Simulation summary

At the r²SCAN level, Al₂ZnTi₃ (P4/mmm) shows a resistivity–mean free path product along the worst axis of 22.9 ×10⁻¹⁶ Ω m² and a transport spin polarization of 9 %.
According to r²SCAN, SrCa2Sn9 (P4/mmm) has a resistivity–mean free path product along the worst axis of 23.3 ×10⁻¹⁶ Ω m².
At the r²SCAN level, GaCu₆Si (P6̄m2) shows a resistivity–mean free path product along the worst axis of 9.39 ×10⁻¹⁶ Ω m².
At the r²SCAN level, MnRhGe (P-62m) shows a resistivity–mean free path product along the worst axis of 40.3 ×10⁻¹⁶ Ω m² and a transport spin polarization of -14 %.
At the r²SCAN level, RhNbTiHf (P4mm) shows a resistivity–mean free path product along the worst axis of 15.5 ×10⁻¹⁶ Ω m².
According to r²SCAN, Al₃AgSc₂ (P6̄m2) has a resistivity–mean free path product along the worst axis of 15.2 ×10⁻¹⁶ Ω m².
According to r²SCAN, Ni₁₅Mn₄Si (P4/mmm) has a resistivity–mean free path product along the worst axis of 19.8 ×10⁻¹⁶ Ω m² and a transport spin polarization of 52 %.
At the r²SCAN level, Sc2AuZn2 (I4mm) shows a resistivity–mean free path product along the worst axis of 53.8 ×10⁻¹⁶ Ω m².